Simulation summary

With HSE06, we obtain for Ti_Mo in free-standing monolayer 2H-MoS2 under 2% biaxial compressive strain (remark: not checked against measurements) an E_f(q = 0), μ_Ti = μ(hcp Ti), μ_Mo = μ(bcc Mo) of 0.25 eV.

Calculations on an O atom (bonded to 2 In and 1 Zn; 3.77 Å from the defect) at an O vacancy with two H 4.3 Å away (charge 0; as two H on metals; the missing O was bonded to 4 In; the metals nearest to the vacant site are In at 2.2 Å, In at 2.7 Å, In at 2.7 Å, In at 2.9 Å and Zn at 3.0 Å) in amorphous In-Zn-O with In:Zn = 1:2 with r2SCAN (remark: not checked against measurements; a learned potential made the glass; includes a lasting rearrangement of the glass; with the core hole its sign may differ) yield an initial-state O 1s core-level shift (CLS) from the mean O binding energy in the defect-free film of -0.61 eV and an initial-state oxygen 1s core-electron binding energy minus that of the same atom without the defect of -0.15 eV.